Co5 Cu1 Ga4(1 1 0) slab in P4/mmm, #123, 4.0 Å thick film; HSE12s; computed band gap Eg: 0.0 eV
MgInSnBi, (110) film, about 7 Å thick (on the ordered crystal's own axes), with Tl for the outermost In; PBEsol; vacuum work function: 4.0 eV
Ga1 H1 Si1 Sr1 in P3m1, #156; r2SCAN; computed smallest direct gap: 1.460 eV
chalcopyrite ZnSnAs2, Hf(Zn), 1 out of 8; mBEEF; computed widest gap in the density of states around EF: 0.373 eV; computed energy separation between the highest filled and lowest empty states: 0.000 eV [measured: undoped ZnSnAs2 (chalcopyrite, I-42d): band gap 0.73 eV (at Γ)]
HfSSe in C2/c, sheet, 2 layers; HSE12s; IP: 6.6 eV
Ta2 W1(0001) slab in P-3m1, #164, 8.5 Å thick film; HSE06; DOS within ~0.2 eV of EF: 0.727 states/eV per atom
Ge3 Y1(1 0 0) slab in Cmcm, #63, 6.0 Å thick film; HSE06; vacuum work function: 4.2 eV
Nb4InGaB2 in P-6m2, Hg substituting for Ga, 1 in 4; r2SCAN+SOC; DOS within ~0.4 eV of EF: 0.331 states/eV per atom
Cu3 In5 Ni2 in Cm, #8; r2SCAN; cell volume per atom: 17 Å3/atom
Ru5 V3 in Pbam, #55; r2SCAN+SOC; DOS within ~0.4 eV of EF: 0.523 states/eV per atom
Ba1 O6 Ta2(1 1 0) slab in C2/m, #12, 14.3 Å thick film; r2SCAN; IP: 6.9 eV
Au1 Cu2 In1 in I-4m2, #119, neutral V(In), 36-atom supercell; HSE06; DOS within ~0.4 eV of EF: 0.241 states/eV per atom
N6 Ti1 V1 W4 in Pm, #6; LDA; DOS within ~0.4 eV of EF: 0.428 states/eV per atom
fergusonite LaNbO4 in C2/c, #15, S(O) (site 2 of 2), 1 out of 16; MACE-MPA-0 (machine-learned potential); energy of substitution: 3.6 eV
Au1 La3 S6 in P-1, #2, Y(La) (7-fold site), 1 out of 9; HSE06; energy of substitution: 0.3 eV
Hf4 N5 Sc1 in C2/m, #12, O(N) (site 1 of 3), 1 out of 15; HSE12s; DOS within ~0.4 eV of EF: 0.251 states/eV per atom
NaGaGeO4 in I-4, neutral F interstitial, 35-atom cell, from the pure elements; HSE06; E_f: 0.1 eV
Cu7 Pd3 in P-1, #2, Ag(Pd) (next to 12 Cu), 1 out of 9; r2SCAN+rVV10; DOS within ~0.4 eV of EF: 0.317 states/eV per atom
Ta4AlC3 MAX phase, Ge(C) (site 1 of 2), Ge doping level: 16.7%; M11-L; DOS within ~0.4 eV of EF: 0.452 states/eV per atom
B12 Lu1(0 0 1) slab in Fm-3m, #225, 11.1 Å thick film; PBEsol; E_surf: 4.0 J/m^2
Ti3Ir2Ge3 in P-62m; HSE06; DOS within ~0.2 eV of EF: 0.559 states/eV per atom
Pd1 V4(0 1 0) slab in Fmmm, #69, 8.5 Å thick film; r2SCAN; vacuum work function: 4.8 eV
Mo1 Nb5 Sn2 in P-4m2, #115, vanadium-on-Nb substitution (site 1 of 2), V doping level: 5%; r2SCAN; DOS within ~0.4 eV of EF: 0.947 states/eV per atom
Ni1 Sn1 Zr4 in P4/mcc, #124, neutral V(Sn), 24-atom supercell; PBEsol; DOS within ~0.4 eV of EF: 1.256 states/eV per atom
Cl2 I4 Rb2 Zr1(0 0 1) slab in C2/m, #12, 6.4 Å thick film; sX-LDA; computed smallest direct gap: 2.601 eV
CaLa3Fe4O12 in Pm, neutral O vacancy (site 1 of 8), 40-atom cell; HSE06; DOS within ~0.4 eV of EF: 0.007 states/eV per atom; net spin magnetic moment per cell: 40 μB; max. atomic spin moment ms: 4.168 μB
Ba1 Ir1 P1(0 0 1) slab in Cmce, #64, 11.5 Å thick film; HSE06; vacuum work function: 3.9 eV
Au2 Ba1 Ga1 Mg1(1 0 0) slab in I-4m2, #119, 8.9 Å thick film; r2SCAN; mean NN distance: 2.785 Å; slab thickness between the outermost nuclei: 6.720 Å; shortest interatomic contact: 2.602 Å
Pd3 Te8 in R-3, #148, Sn(Pd), 1 out of 9; r2SCAN; energy of substitution: 1.1 eV
ordered Cd0.8Zn0.2S in Imm2, #44; PBEsol; hole eff. mass (directional harmonic avg.): 0.313 m0; GH: 19.92 GPa; Hill Young's modulus EH: 54.17 GPa; Poisson's ratio (Hill): 0.360; longitudinal sound speed in the polycrystalline material: 4.372 km s⁻¹
Co1 Ir1 La1 O6(11-20) slab in P312, #149, 5.0 Å thick film; HSE06 (remark: doubtful); IP: 7.4 eV
Be1 S2 Zn1 in Pmc21, #26; PET-OMAD-S (machine-learned potential); E_form: -1.0 eV per atom